[r²SCAN+rVV10 with HSE06 band edges] K₄GeSe₄ [P4̄3n, #218], interstitial K, under the most favorable growth conditions for the defect: formation energy with Fermi level at valence band top (charge +1) = -0.40 eV
[r²SCAN+rVV10 with HSE06 band edges] InAl₂As₃ [Cc, #9], Al-site Si, 4a site, fractional coordinates 0.0, 0.42, 1, growth limit where the defect forms most readily (remark: further charges may be stable): formation energy with Fermi level at valence band top (charge +1) = -0.62 eV, formation energy with Fermi level at valence band top (charge -1) = 3.39 eV
[r²SCAN with HSE06 band edges] calcite-type indium orthoborate [R3̄c, #167], In-site Sn, under the most favorable growth conditions for the defect (remark: further charges may be stable): formation energy with Fermi level at valence band top (charge +1) = -3.07 eV, formation energy with Fermi level at valence band top (charge -1) = 5.45 eV
[r²SCAN with HSE06 band edges] AgCd₂AlS₄ [I4̄2m, #121], H at an interstitial site, under the most favorable growth conditions for the defect: formation energy with Fermi level at valence band top (charge +1) = -0.01 eV, formation energy with Fermi level at valence band top (charge -1) = 4.04 eV
[r²SCAN with HSE06 band edges] Ca₃BN₃ [P4/mmm, #123], Ca-site Li, 2h site at (0.5, 0.5, 0.28), under the most favorable growth conditions for the defect (remark: further charges may be stable): formation energy with Fermi level at valence band top (charge 0) = 1.01 eV, formation energy with Fermi level at valence band top (charge -1) = 1.30 eV
[r²SCAN+rVV10 with HSE06 band edges] zinc hexathiohypodiphosphate (Zn₂P₂S₆) [C2/m, #12], S-site Cl, Wyckoff 8j, (x, y, z) = (0.25, 0.33, 0.25), defect E_f minimized over growth conditions: formation energy with Fermi level at valence band top (charge +1) = -0.41 eV, formation energy with Fermi level at valence band top (charge 0) = 1.46 eV, formation energy with Fermi level at valence band top (charge -1) = 2.92 eV
[r²SCAN with HSE06 band edges] Y2Mo3O12 [P-421m], Mg on Y's site, in the growth that favours it most: formation energy with Fermi level at valence band top (charge +1) = 1.83 eV, formation energy with Fermi level at valence band top (charge 0) = 2.65 eV, formation energy with Fermi level at valence band top (charge -1) = 4.04 eV
[r²SCAN with HSE06 band edges] silver gallium germanium sulfide (AgGaGeS₄) [I4̄, #82], S-site F, under the most favorable growth conditions for the defect: formation energy with Fermi level at valence band top (charge +1) = -0.20 eV, formation energy with Fermi level at valence band top (charge 0) = 1.50 eV, formation energy with Fermi level at valence band top (charge -1) = 2.92 eV
[r²SCAN with HSE06 band edges] marcasite-type ruthenium ditelluride, Te-site I, under the most favorable growth conditions for the defect: formation energy with Fermi level at valence band top (charge +1) = 1.23 eV, formation energy with Fermi level at valence band top (charge 0) = 1.91 eV, formation energy with Fermi level at valence band top (charge -1) = 2.88 eV
[r²SCAN+rVV10 with HSE06 band edges] BaB2Se4 [Cccm], interstitial Ba, in the growth that favours it most (remark: further charges may be stable): formation energy with Fermi level at valence band top (charge +2) = 1.06 eV, formation energy with Fermi level at valence band top (charge +1) = 2.66 eV
[r²SCAN with HSE06 band edges] huntite-type holmium aluminium borate, B-site Be, site 9e, (x, y, z) = (0.44, 0, 0.5), μ limit with the lowest defect E_form (remark: further charges may be stable): formation energy with Fermi level at valence band top (charge 0) = 2.32 eV, formation energy with Fermi level at valence band top (charge -1) = 4.10 eV
[r²SCAN with HSE06 band edges] BiCuW₂O₈ [P1̄, #2], Cu-on-Bi antisite defect, under the most favorable growth conditions for the defect (remark: further charges may be stable): formation energy with Fermi level at valence band top (charge -1) = 1.29 eV, formation energy with Fermi level at valence band top (charge -2) = 2.20 eV